First-principles data

According to r²SCAN, ScNiSi [Pnma] has a percent change in lattice parameter a per 1% change in volume of 0.41, an axial strain εb (%) at a volume strain of 1% of 0.29 and a Δc/c (%) per 1% ΔV/V of 0.30.

At the r²SCAN+rVV10 level, CuC2S2O6F6 [P-1, no. 2] shows a percent change in lattice parameter a per 1% change in volume of 0.25, an axial strain εb (%) at a volume strain of 1% of 0.40 and a Δc/c (%) per 1% ΔV/V of 0.28.

According to r²SCAN, Sc6IrTe2 [P-62m] has a percent change in lattice parameter a per 1% change in volume of 0.30 and a Δc/c (%) per 1% ΔV/V of 0.39.

According to r²SCAN, MgZrN2 [R-3m, no. 166] has a percent change in lattice parameter a per 1% change in volume of 0.30 and a Δc/c (%) per 1% ΔV/V of 0.41.

According to r²SCAN, Hf3GeN2 [P63/mmc, no. 194] has a percent change in lattice parameter a per 1% change in volume of 0.33 and a Δc/c (%) per 1% ΔV/V of 0.34.

At the r²SCAN level, hexagonal YInO3 [P63cm, no. 185] shows a percent change in lattice parameter a per 1% change in volume of 0.36 and a Δc/c (%) per 1% ΔV/V of 0.27.

At the r²SCAN level, Ta5Ge3 [I4/mcm] shows a percent change in lattice parameter a per 1% change in volume of 0.29 and a Δc/c (%) per 1% ΔV/V of 0.41.

According to r²SCAN+rVV10, stannite Cu2ZnSiTe4 has a percent change in lattice parameter a per 1% change in volume of 0.34 and a Δc/c (%) per 1% ΔV/V of 0.32.

According to r²SCAN+U, BaYb2NiO5 [Immm, no. 71] has a percent change in lattice parameter a per 1% change in volume of 0.30, an axial strain εb (%) at a volume strain of 1% of 0.37 and a Δc/c (%) per 1% ΔV/V of 0.33.

At the r²SCAN level, BeCdSn2P4 [I-4, no. 82] shows a percent change in lattice parameter a per 1% change in volume of 0.35 and a Δc/c (%) per 1% ΔV/V of 0.30.

At the r²SCAN level, CaPdF4 [I4/mcm, no. 140] shows a percent change in lattice parameter a per 1% change in volume of 0.40 and a Δc/c (%) per 1% ΔV/V of 0.19.

According to r²SCAN+rVV10, ordered Ga0.5Al0.5Sb [I-42d, no. 122] has a percent change in lattice parameter a per 1% change in volume of 0.34 and a Δc/c (%) per 1% ΔV/V of 0.33.